Computed values

Crystal & Symmetry & Theory & Lowest optical phonon at the zone centre (negative if imaginary) [cm⁻¹] \\
\hline
RuTiZr2N4 & P2_1/m & SevenNet-0 (machine-learned potential) & 54.08 \\
Ti2Ga2O7 & P2_1/c & MACE-MPA-0 (machine-learned potential) & 53.65 \\
Sc4FeCo3 & I4/mmm & PBEsol & 143.7 \\
Rh4WMg3 & I4/mmm & MACE-MPA-0 (machine-learned potential) & 62.01 \\
InGaSTe & P-3m1 & rVV10 & 19.67 \\
HfZr4CN4 & Imm2 & PET-OMAD-S (machine-learned potential) & 112.0 \\
Ca4Zn2Al & R-3m & PET-MAD-S 1.6 (machine-learned potential) & 85.09 \\
AgNbHf & P4/nmm & PET-OMat-S (machine-learned potential) & 64.22 \\
Zn3Mg2Se2Te3 & R3m & MACE-MPA-0+D3(BJ) (machine-learned potential) & 27.50 \\
Cs2GeCl5Br & I4mm & MACE-MPA-0 (machine-learned potential) & 35.21 \\
PdCoTiZr & P4mm & PBEsol & 102.5 \\
GaIn4Te3Se2 & R-3m & PBEsol & 35.45 \\